| crystal | space group | case | functional | remark | result |
|---|---|---|---|---|---|
| rutile GeO2 | P42/mnm | vacancy of Ge next to interstitial H, charge -3, Cs symmetry | PBEsol at r2SCAN's lattice | - | bond length H-O (at the defect) 1.006 Å; distance H···O (to the nearest acceptor that the defect's H faces) 2.005 Å |
| α-cristobalite SiO2(101) with 4.9 single silanols per nm² | - | reaction La-O-H* + Zr(NMe2)4 → La-O-Zr(NMe2)3* + HNMe2 (next cycle's ligand exchange; following O-H* + LaCp3 → O-La(C5H5)2* + CpH and then O-La(C5H5)2* + H2O → O-La(C5H5)(OH)* + CpH and then O-La(C5H5)(OH)* + H2O → O-La(OH)2* + CpH; the grafted La is bonded to two O and two OH of the surface), 1.63 nm² cell | r2SCAN+rVV10 | this method missed its lab check on barriers; a barrierless path may exist; a lower path may exist; the starting surface has a lower form | transition-state energy (relative to the separated reactants) -1.79 eV; reverse barrier (from the adsorbed products) 1.18 eV; overall barrier (largest rise from any state to a later one, desorption included) 1.12 eV |
| hydroxylated α-Al2O3(1-102), with 4.1 terminal OH and 4.1 bridging OH per nm² | - | etch step *Al + *OH + HCl(g) + H2O(g) → *Al-Cl + H2O(g) + H2O(g) (HCl turning OH into H2O, with H2O as the proton's relay), 1.22 nm² cell | HSE06-D3(BJ)//r2SCAN+rVV10 | not checked against measurements | co-adsorption energy of both molecules before reaction (negative if bound) -2.46 eV; reaction energy (from the separated reactants to the separated products, at the best site found) -0.46 eV |
| amorphous InGaZnO4 with 6.9 OH/nm² | - | band of the Mo-O stretch of O bonded to Ga and Mo (the higher in wavenumber of 2 such; one mode per cell) at the reacting site after the step O-MoO2Cl* + H2O → O-MoO2(OH)* + HCl (earlier: MoO2Cl2 binds at O-H and loses Cl as HCl), 1.2 nm² cell | PBEsol | one small patch, and a learned potential made the glass; the product may have lower forms | mean length of the stretching bonds 1.740 Å |
| In-Ga-O in the amorphous phase (In:Ga at. ratio 1:1) | - | O atom (bonded to 2 In and 1 Ga at 1.82 to 2.13 Å), defect-free, quenched sample 5 | LAK on r2SCAN geometries | such values missed their lab check; a learned potential made the glass | quadrupole coupling C_Q of ¹⁷O 4.63 MHz |
| HfO2:Y,Mo (6.25 and 3.12 cat%, respectively) in the monoclinic P21/c phase | - | stress-free, one quasi-random Hf29Y2MoO64 cell | r2SCAN+rVV10 | - | effective coordination number of Y 6.7; mean bond length of Y 2.246 Å; effective coordination number of Hf 6.7; mean bond length of Hf 2.126 Å; effective coordination number of Mo 5.8; mean bond length of Mo 1.951 Å |
| adsorbate-free W(110) | - | band of the antisymmetric W-C stretch of C bonded to O and three W (mixed with the symmetric W-O stretch of O bonded to C and two W; the higher in wavenumber of 2 such; one mode per cell) at the reacting site after the step Mo(CO)6 → Mo(CO)5* + CO*, 1.1 nm² cell | r2SCAN+rVV10 | not checked against measurements; the product may have lower forms | infrared intensity (per cell, field normal to the surface) 0.0 km/mol |
| aqueous cleavage of the Si-H bond of Si(OH)3-H by F⁻ with NH4⁺ | - | 3 further explicit waters, etchant at 1 mol/L, its parts already together, associative path | r2SCAN-D4/SMD//B3LYP-D4 | this method missed its lab check | Gibbs energy of the reactant complex relative to the separated reactants (25 °C) 4.8 kJ/mol; Gibbs energy of the first transition state relative to the separated reactants (Si-F forms, 25 °C) 31.1 kJ/mol; Gibbs energy of the intermediate relative to the separated reactants (adduct, 25 °C) 24.0 kJ/mol; Gibbs energy of the second transition state relative to the separated reactants (Si-H breaks and H transfer, 25 °C) 55.7 kJ/mol; Gibbs energy of the product complex relative to the separated reactants (25 °C) -77.2 kJ/mol |
| gas-phase dissociation Pt(CO)2(thf) → Pt(CO)(thf) + CO | - | thf: tetrahydrofuran | ωB97M-V//ωB97X-D3(BJ) | not checked against measurements | bond dissociation energy at 0 K 0.76 eV |
| cubic yttria | Ia-3, cubic | N-Hf pair (N_O–Hf_Y), charge -1, C1 symmetry | RPBE at r2SCAN's lattice | - | bond length N-Hf (at the defect) 2.038 Å |
| film of Hf0.5Zr0.5O2 on SiO2-covered Si(001) | - | interstitial H (charge -1; 4.7 Å into the amorphous Hf0.5Zr0.5O2 from the SiO2/Hf0.5Zr0.5O2 interface nearest the channel's lower face; nearest its centre are H at 0.0 Å, Zr at 2.0 Å and Zr at 2.1 Å) in a stack | PBEsol on HSE06 geometries | atoms' shifts narrowly missed their lab check; one small model of the interface | initial-state O 1s binding-energy shift caused by the defect (one atom 2.4 Å from the defect's centre, the highest in value of 3 sorts there) -0.08 eV; initial-state O 1s binding-energy shift caused by the defect (one atom 2.7 Å from the defect's centre) -0.07 eV; initial-state O 1s binding-energy shift caused by the defect (mean over 2 atoms 2.9 Å from the defect's centre) -0.07 eV; initial-state O 1s binding-energy shift caused by the defect (one atom 3.1 Å from the defect's centre) -0.10 eV; initial-state Zr 3d binding-energy shift caused by the defect (mean over 2 atoms 3.4 Å from the defect's centre) -0.07 eV; initial-state Hf 4f binding-energy shift caused by the defect (one atom 3.5 Å from the defect's centre) -0.16 eV |
| initially bare TiN(100), with N replaced by O at 8.4 per nm² | - | recoil ejection of TiO from the surface, kick along the outward normal to the group TiO as a whole with ligands that it shared with its neighbours, which has 2 Ti-N, 2 Ti-O and 4 O-Ti bonds to the surface and whose Ti lies 0.36 Å below the highest atom, 0.71 nm² cell at 0 K, one trajectory after a recoil of 10.32 eV | r2SCAN molecular dynamics | - | force pulling the TiO back (at 9.54 fs) 3.10 eV/Å; force pulling the TiO back (at 20.12 fs) 3.65 eV/Å; force pulling the TiO back (at 31.69 fs) 3.95 eV/Å; force pulling the TiO back (at 44.69 fs) 2.82 eV/Å; force pulling the TiO back (at 62.43 fs) 2.39 eV/Å; force pulling the TiO back (at 82.05 fs) 1.95 eV/Å |
| isolated Ga atom on H–Si(111) with one H bonded to every outermost Si atom | - | - | transition-state theory on PBEsol with r2SCAN+rVV10's prefactor | the same calculation in r2SCAN+rVV10 missed its lab check on barriers; only a scale, as the barrier is under 3 kT | rate per path of hopping in the easiest direction (250 °C) 1e+11 s⁻¹; rate per path of hopping in the easiest direction (400 °C) 1.9e+11 s⁻¹ |
| oxidative addition RhCl3(g) + Cl2(g) → RhCl5(g) | - | - | transition-state theory with Eckart tunneling on PW6B95-D3(BJ)//ωB97X-D3(BJ) | the same calculation in ωB97M-V missed its lab check on rates; a ground state's spin is unsure; part of the path wasn't followed, so the barrier may be higher; needs a change of spin, so may be far slower; another path, which needs no crossing of spins, may set the rate; may be far slower at low pressure | log10 of the rate constant in cm³ molecule⁻¹ s⁻¹ (100 °C, triplet path, high-pressure limit) -15.9; log10 of the rate constant in cm³ molecule⁻¹ s⁻¹ (200 °C, triplet path, high-pressure limit) -15.3; log10 of the rate constant in cm³ molecule⁻¹ s⁻¹ (300 °C, triplet path, high-pressure limit) -14.9; log10 of the rate constant in cm³ molecule⁻¹ s⁻¹ (400 °C, triplet path, high-pressure limit) -14.6 |
| 6-atom tin cluster supported on monolayer SnS2 in the 1T phase | - | unreacted with the surface | HSE06+D3(BJ)//r2SCAN+rVV10 | the same calculation in r2SCAN+rVV10 missed its lab check | energy of the heaped or upright form less the flat-lying form 0.54 eV |
| wurtzite zinc oxide | P63mc, hexagonal | H-F pair (H_i–F_O), net spin 1 μB at charge +1 and 0 μB at charge 0 | HSE06 + one-dimensional multiphonon theory | one charge is never the lowest (negative U); the pair isn't bound at some charges; one vibration describes it poorly; near or past the s-wave limit, so it only shows fast capture; such values missed their lab check badly, and real capture can be far faster | direct multiphonon capture cross-section at 300 K (electron capture at charge +1) 1.3e-12 cm²; direct multiphonon capture cross-section at 150 K (electron capture at charge +1) 2.6e-12 cm²; direct multiphonon capture cross-section at 450 K (electron capture at charge +1) 8.2e-13 cm²; direct multiphonon capture coefficient at 300 K (electron capture at charge +1) 3.1e-05 cm³/s; activation energy of the capture cross-section near 300 K (electron capture at charge +1) -0.03 eV |
| the reaction Hf(NH3)Br* → HfBr* + NH3* on Hf/N-terminated HfN(100) | - | - | optB88-vdW//rev-vdW-DF2 | the same calculation in rev-vdW-DF2 missed its lab check | activation barrier from the adsorbed reactant 0.75 eV |
| reaction AlH2(Me-amd)* → AlH(Me-amd)* + H* on Co(0001) | - | Me-amd: N,N'-dimethylacetamidinate | r2SCAN+rVV10//rev-vdW-DF2 | this method puts whole depositions too far uphill | reaction energy (each species adsorbed separately) -0.87 eV |
| In-Ga-O in the amorphous phase (In:Ga at. ratio 1:2) | - | O atom (bonded to 2 In and 2 Ga; 3.08 Å from the defect) at interstitial H (charge -1; as a hydroxyl; nearest metals Ga at 2.5 Å, Ga at 2.6 Å, In at 2.8 Å, In at 3.0 Å and In at 3.1 Å) | HSE06 on r2SCAN geometries | such values missed their lab check; a learned potential made the glass; metals trap two of the electrons, and in HSE06 such forms are almost never as stable as charge +1; includes a lasting rearrangement of the glass | quadrupole coupling C_Q of ¹⁷O 1.85 MHz |
| free-standing (10-10) film of 4 cation layers cut from hexagonal (P-3m1) La2O3 | - | indexed on a 3.9 × 3.9 × 6.1 Å cell, 2×1 cell, with 2 H2O taken up on each face per 48 Å² cell | r2SCAN+rVV10 | this method missed its lab check | surface energy (mean of both faces, relative to the crystal and free H2O at 0 K) 0.09 J/m² |
| one Nb atom on a free-standing GaSe monolayer missing one Se atom from its upper face | - | - | r2SCAN+rVV10 | this method missed its lab check | binding energy (at its deepest site, against the free atom, positive if bound) 5.77 eV; energy relative to the free atom (at the transition state for passing through) -2.10 eV; energy relative to bulk Nb (at its deepest site) 1.00 eV; energy relative to bulk Nb (at the transition state for passing through) 4.66 eV; energy relative to an adatom on the pristine sheet (at its deepest site) -4.46 eV; energy relative to an adatom on the pristine sheet (at the transition state for passing through) -0.79 eV |
| amorphous multicomponent oxide with In, Ga and Zn cations in a mole ratio of 3:2:1 | - | In atom (neighbours O at 2.02, 2.03, 2.06 and 2.14 Å; nearest metal In at 3.22 Å; 2.37 Å from the defect) at an O vacancy (charge +2; the missing O was bonded to 4 In; nearest metals In at 2.2 Å, In at 2.4 Å, In at 2.5 Å, In at 2.5 Å and In at 3.0 Å) | LAK on r2SCAN geometries | such values missed their lab check, which had only other elements; a learned potential made the glass | quadrupole coupling C_Q of ¹¹⁵In 307 MHz; field-gradient asymmetry η 0.85 |
| YAl3N4 | Cm | Au on Al's site, an ordered alloy, on the 2a site with 4 N neighbours at a mean 1.96 Å, with the pure elements as reservoirs | rev-vdW-DF2 with HSE06 band edges | not checked against measurements | formation energy with Fermi level in mid gap 5.32 eV; most stable charge with Fermi level in mid gap -2 e |
| shorted BaTiO3-based FeCAP (P4mm phase, (001) orientation) with Pt(001) electrodes | - | 17 cation planes thick, ending in BaO, fcc Pt strained to fit the film, abrupt single-domain model, with Ca in place of all the outermost cations at its top interface, polarized away from the top interface, at the interface that the polarization points toward | r2SCAN+rVV10 | not checked against measurements | distance from the film's outermost cations to the electrode's first plane 3.13 Å; buckling of the electrode's first plane 0.05 Å; Bader charge of the nearer half of the electrode -1.70 e/nm²; mean Bader charge of the film's outermost O -1.23 e; greatest height of the film's O beyond its outermost cations -0.17 Å |